* pristine RuAl(110), C atom (bonded to 3 H and Zn; one of 2 alike) of intact adsorbed ZnMe2, adsorbed at a surface density of 1.00 × 10¹⁴ per cm²: PBEsol ΔSCF on r²SCAN+rVV10 geometries (remark: its lab check passed, but had no case like this; at best metastable, as a reacted form is lower) BE(C 1s) relative to the Fermi edge with single-line experimental calibration 283.38 eV
* α-cristobalite SiO2 (101) with silanol number α_OH = 4.9 nm⁻² (single silanols), C atom (in C8H23HfN4; bonded to 3 H and N; C-N 1.45 Å; one of 2 alike) of the adsorbed product of the step O-Hf(NEtMe)3* + Me2NNH2 → O-Hf(NEtMe)2(NHNMe2)* + HNEtMe (earlier: Hf(NEtMe)4 binds at O-H and loses NEtMe as HNEtMe), adsorbed at a surface density of 0.61 × 10¹⁴ per cm²: PBEsol ΔSCF on r²SCAN+rVV10 geometries (remark: its lab check passed, but had no case like this; the product may have lower forms) C 1s XPS peak position on a binding-energy scale zeroed at the adsorbate-free surface's vacuum level and calibrated with one measured line 290.61 eV
* pristine Ru(0001), C atom (in CH3Al; bonded to 3 H and Al) of reacted AlHMe2 (split into CH4Al (on Ru) and CH3 (on Ru)), adsorbed at a surface density of 0.99 × 10¹⁴ per cm²: r²SCAN ΔSCF on r²SCAN+rVV10 geometries (remark: its lab check passed, but had no case like this; other products may be lower) BE(C 1s) relative to the Fermi edge with single-line experimental calibration 283.33 eV
* H-terminated Si(100)-(2×1) (one H per dimer atom), C atom (in C8H11O2Si; bonded to 3 H and O; one of 2 alike) of the adsorbed product of the step Si-H* + SiPh(OMe)3 → Si-SiPh(OMe)2* + MeOH, adsorbed at a surface density of 0.85 × 10¹⁴ per cm²: HSE06 ΔSCF on r²SCAN+rVV10 geometries (remark: its lab check passed, but had no case like this; the product may have lower forms) C 1s XPS peak position on a binding-energy scale zeroed at the adsorbate-free surface's vacuum level and calibrated with one measured line 291.21 eV